When Ag<sub>3</sub>POSe<sub>3</sub> (Cm, no. 8) is calculated with HSE06 hybrid DFT, the calculated smallest direct gap is 1.783 eV.
When SbSe2 (C2/m) is calculated with HSE06+D3, the calculated smallest direct gap is 1.423 eV.
When C<sub>3</sub>H<sub>12</sub>AlN (R3m, no. 160) (P = 3 GPa) is calculated with r2SCAN+D3(BJ), the calculated smallest direct gap is 5.981 eV.
When In<sub>2</sub>Ga<sub>2</sub>STe<sub>3</sub> (P3m1, no. 156) is calculated with rev-vdW-DF2 (remark: doubtful: the gap is so narrow that the bands may be crossed or inverted), the calculated smallest direct gap is 0.148 eV.